DFT results

CCSD(T)//ωB97X-D3(BJ) predicts that the gas-phase dissociative electron attachment e⁻ + TeMeCl → TeCl + CH3⁻ (remark: not checked against measurements) has a 0 K thermochemical limit for the reaction of 2.16 eV.
ωB97M-V//ωB97X-D3(BJ) gives the electron-attachment-induced cleavage of vapor-phase CuHCl into neutral CuCl and the atomic hydrogen anion (remark: not checked against measurements) a 0 K thermochemical limit for the reaction of 0.71 eV.
ωB97M-V//ωB97X-D3(BJ) gives the gas-phase dissociative ionization e⁻ + Ni(CO)2(NCMe) → Ni(CO)(NCMe)⁺ + CO + 2 e⁻ (NCMe: acetonitrile) (remark: not checked against measurements; far from the other functionals; the double hybrid and the other functionals disagree) a 0 K thermochemical limit for the reaction of 7.00 eV.
B2GP-PLYP-D3(BJ)//ωB97X-D3(BJ) gives the gas-phase dissociative electron attachment e⁻ + 4-MeOC6H4NH2 → C7H8NO⁻ (SMILES COc1ccc([NH])cc1) + H (parent molecule: 4-methoxyaniline) (remark: not checked against measurements) a 0 K thermochemical limit for the reaction of 2.32 eV.